formula & case & method & remark & result \\
\hline
clean Cu(111) surface & reaction Hf(NEtMe)4 → C12H31HfN4* + H* (by C-H scission; Hf(NEtMe)4 = tetrakis(ethylmethylamido)hafnium) at a full inhibitor layer of ethanol (bound by EtOH → C2H5O* + ½ H2; 4.7 per nm²), less one molecule per cell,, 1.48 nm² cell & optB88-vdW//r2SCAN+rVV10 & not checked against measurements & saddle-point energy relative to the isolated reactants 0.13 eV; ΔE‡ (from the adsorbed state) 1.36 eV; E$_{TS}$(inhibited) − E$_{TS}$(uninhibited), each at its best site 1.06 eV \\
amorphous SiO$_{2}$ surface with an OH density of 4.1 nm⁻² & reaction [C4H9O3P]H* + Hf(OtBu)4 → [C4H9O3P]Hf(OtBu)3* + tBuOH (Hf(OtBu)4 = tetrakis(tert-butoxo)hafnium) at a full inhibitor layer of butylphosphonic acid (bound by BuPO3H2 + OH* → PC4H10O3* + H2O; 3.4 per nm²), 1.45 nm² cell & rev-vdW-DF2//r2SCAN+rVV10 & not checked against measurements; one patch of a glass that a learned potential made; the slab has a lower form; the top may be a constrained point on the way into the layer & saddle-point energy relative to the isolated reactants -0.23 eV \\
Cu2O(100) with 5.6 bridging OH per nm² (a model of copper's native oxide) & reaction O-H* + MoCl5 → O-MoCl4* + HCl at a full inhibitor layer of bis(dimethylamino)dimethylsilane (bound by SiMe2(NMe2)2 + H* → SiC4H12N* + C2H7N; 1.4 per nm²), less one molecule per cell,, 1.43 nm² cell & HSE06-D3(BJ)//r2SCAN+rVV10 & not checked against measurements; its electronic state is in doubt & saddle-point energy relative to the isolated reactants -2.30 eV; ΔE‡ (from the adsorbed state) 0.58 eV; E$_{TS}$(inhibited) − E$_{TS}$(uninhibited), each at its best site -0.29 eV; energy of the adsorbed products relative to the separated reactants -2.75 eV; energy of the separated products relative to the separated reactants -2.39 eV \\
hydrogenated amorphous silicon carbonitride (SiCN:H) with 39% H (modelled as Si36N22C28H54) & reaction Si-N + HBr → Si-Br + H-N of one molecule with one Si-N bond, lowest found in a search over such bonds & r2SCAN on r2SCAN+rVV10 geometries & barely checked against measurements; the glass is a bond-switching model; probably about 0.2 eV too low, to judge by coupled cluster on molecules & energy of the transition state with respect to the separated reactants (free molecule and glass) 0.16 eV \\
clean W(110) surface & reaction HfCp(NMe2)3 → Hf(C5H5)(NMe2)2* + NMe2* (HfCp(NMe2)3 = (cyclopentadienyl)tris(dimethylamido)hafnium) at a full inhibitor layer of methanethiol (bound by MeSH → CH3S* + ½ H2; 8.1 per nm²), less one molecule per cell,, 1.48 nm² cell & optB88-vdW//r2SCAN+rVV10 & not checked against measurements; from a constrained structure, not a true saddle; the reference layer relaxed to a lower form & saddle-point energy relative to the isolated reactants 4.19 eV; ΔE‡ (from the adsorbed state) 5.06 eV; E$_{TS}$(inhibited) − E$_{TS}$(uninhibited), each at its best site 6.42 eV \\
bare TiN(100) & reaction Mo(NMe2)4 → C8H23MoN4* + H* (by C-H scission, on the surface's metal atoms; Mo(NMe2)4 = tetrakis(dimethylamido)molybdenum) at a full inhibitor layer of acetic acid (bound by AcOH → C2H3O2* + ½ H2; 5.6 per nm²), 1.78 nm² cell & rev-vdW-DF2//r2SCAN+rVV10 & not checked against measurements; from a constrained structure, not a true saddle & saddle-point energy relative to the isolated reactants 3.01 eV; E$_{TS}$(inhibited) − E$_{TS}$(uninhibited), each at its best site 5.45 eV \\
clean Ru(0001) surface & reaction Ru(tmm)(CO)3 → Ru(tmm)(CO)2* + CO* (Ru(tmm)(CO)3 = tricarbonyl(trimethylenemethane)ruthenium) at a full inhibitor layer of butylphosphonic acid (bound by BuPO3H2 → PC4H10O3* + ½ H2; 5.7 per nm²), 1.57 nm² cell & optB88-vdW//r2SCAN+rVV10 & not checked against measurements; a structure isn't fully relaxed; a surface atom is drawn up, over an unknown barrier; from a constrained structure, not a true saddle; other bonds change too; the reference layer relaxed to a lower form & saddle-point energy relative to the isolated reactants 4.96 eV; ΔE‡ (from the adsorbed state) 5.49 eV; E$_{TS}$(inhibited) − E$_{TS}$(uninhibited), each at its best site 8.11 eV \\
SiO$_{2}$ glass with six Si atoms per OH group (represented by Si$_{36}$O$_{75}$H$_{6}$) & reaction Si-OH + HCl → Si-Cl + H2O of one molecule with one Si-OH bond, at one 1.61 Å bond picked for a low transition state, with the attacked Si bonded to 4 O, and the leaving O to 1 H and 1 Si at an angle of 125° to the bond & r2SCAN+rVV10 & barely checked against measurements; the glass is a bond-switching model; probably about 0.2 eV too low, to judge by coupled cluster on molecules; the highest of 2 saddles & energy of the transition state with respect to the separated reactants (free molecule and glass) 0.59 eV; reaction barrier measured from the molecule's most stable state beside the bond 0.91 eV \\
hydroxylated m-ZrO$_{2}$($\bar{1}$11) with 4.5 bridging OH/nm² & reaction O-H* + MoCl5 → O-MoCl4* + HCl at a full inhibitor layer of (dimethylamino)trimethylsilane (bound by SiMe3(NMe2) + H* → SiC3H9* + C2H7N; 3.0 per nm²), 1.33 nm² cell & r2SCAN+rVV10 & not checked against measurements; from a constrained structure, not a true saddle & saddle-point energy relative to the isolated reactants 1.91 eV; ΔE‡ (from the adsorbed state) 2.33 eV; E$_{TS}$(inhibited) − E$_{TS}$(uninhibited), each at its best site 4.00 eV \\
amorphous Al$_{2}$O$_{3}$ surface with an OH density of 7.2 nm⁻² & reaction O-H* + MoCl5 → O-MoCl4* + HCl, 1.11 nm² cell & optB88-vdW//r2SCAN+rVV10 & r2SCAN+rVV10 missed its lab check on barriers; a higher saddle may lie on the way; one patch of a glass that a learned potential made; other bonds change too; the slab has a lower form & saddle-point energy relative to the isolated reactants -1.23 eV \\
HfSiO$_{4}$ (amorphous) & reaction Hf-O + H2O → Hf-OH + H-O of one molecule with one Hf-O bond, at one 2.01 Å bond picked for a low transition state, with the attacked Hf bonded to 6 O, and the leaving O to 1 Si and 1 Hf at an angle of 103° to the bond & PBE0-D3(BJ) on r2SCAN+rVV10 geometries & barely checked against measurements; a learned potential made the glass; other bonds change too; probably about 0.2 eV too low, to judge by coupled cluster on molecules; the search is unsure in glasses with a metal; the attacked bond doesn't fully break & energy of the transition state with respect to the separated reactants (free molecule and glass) -0.62 eV \\
amorphous HfO$_{2}$ surface with an OH density of 6.7 nm⁻² & reaction [CH3S]* + HfCp(NMe2)3 → NMe2* + [CH3S]Hf(C5H5)(NMe2)2 (HfCp(NMe2)3 = (cyclopentadienyl)tris(dimethylamido)hafnium) at a full inhibitor layer of methanethiol (bound by MeSH + OH* → CH3S* + H2O; 3.3 per nm²), 1.19 nm² cell & HSE06-D3(BJ)//r2SCAN+rVV10 & not checked against measurements; from a constrained structure, not a true saddle; one patch of a glass that a learned potential made; the true top may be higher & saddle-point energy relative to the isolated reactants -0.51 eV; ΔE‡ (from the adsorbed state) 0.71 eV \\
clean Mo(110) surface & reaction Mo(CO)6 → Mo(CO)5* + CO* at a full inhibitor layer of trimethoxy(propyl)silane (bound by Si(nPr)(OMe)3 → SiC5H13O2* + CH2O* + ½ H2; 2.0 per nm²), less one molecule per cell,, 1.54 nm² cell & optB88-vdW//r2SCAN+rVV10 & not checked against measurements; from a constrained structure, not a true saddle; the inhibitors move aside, over an unknown barrier & saddle-point energy relative to the isolated reactants -4.81 eV; E$_{TS}$(inhibited) − E$_{TS}$(uninhibited), each at its best site -0.49 eV \\
a-Si$_{3}$N$_{4}$ surface bearing 4.3 NH$_{2}$ groups and 4.3 NH groups per nm² & reaction [C5H7O2]* + Mo(cht)(CO)3 → [C5H7O2]Mo(cht)(CO)2* + CO (Mo(cht)(CO)3 = tricarbonyl(cycloheptatriene)molybdenum) at a full inhibitor layer of acetylacetone (enol) (bound by Hacac + NH2* → C5H7O2* + NH3; 3.4 per nm²), 1.16 nm² cell & HSE06-D3(BJ)//r2SCAN+rVV10 & not checked against measurements; an unconfirmed saddle; its edge-sharing tetrahedra may be unusually reactive; one patch of a glass that a learned potential made; the slab has a lower form & saddle-point energy relative to the isolated reactants 0.83 eV; ΔE‡ (from the adsorbed state) 1.48 eV \\
SiOCN (amorphous, 11 at% H, model formula Si$_{40}$O$_{40}$N$_{18}$C$_{10}$H$_{14}$) & reaction Si-N + H2 → Si-H + H-N of one molecule with one Si-N bond, lowest found in a search over such bonds & PBE0-D3(BJ) on r2SCAN+rVV10 geometries & barely checked against measurements; the glass is a bond-switching model; probably about 0.2 eV too low, to judge by coupled cluster on molecules & energy of the transition state with respect to the separated reactants (free molecule and glass) 1.72 eV \\
OSG (SiCOH) with a Si-CH$_{2}$-Si to Si-O-Si ratio of 1:3 (Si$_{32}$C$_{16}$O$_{48}$H$_{32}$ cell) & reaction Si-C + H2O → Si-OH + H-C of one molecule with one Si-C bond, at one 1.86 Å bond picked as typical, with the attacked Si bonded to 2 O and 2 C, and the leaving C to 2 H and 2 Si at angles of 108°, 110° and 118° to the bond & r2SCAN+rVV10 & barely checked against measurements; the glass is a bond-switching model; probably about 0.2 eV too low, to judge by coupled cluster on molecules & energy of the transition state with respect to the separated reactants (free molecule and glass) 1.93 eV; reaction barrier measured from the molecule's most stable state beside the bond 2.50 eV \\